- defect complex of N_O and F near the interface of amorphous SiO2 on amorphous InGaZnO4, 3.0 Å into the amorphous InGaZnO4 from interface 1: HISS (remark: one site in one model; the glass itself may hold the carrier; includes a wider rearrangement of the stack; an unsure charge correction; its depth differs with its charge; the same calculation in HSE06 missed its lab check) transition level above valence band of amorphous InGaZnO4 (+6/+4) 0.84 eV, transition level above valence band of amorphous InGaZnO4 (+4/-2) 3.01 eV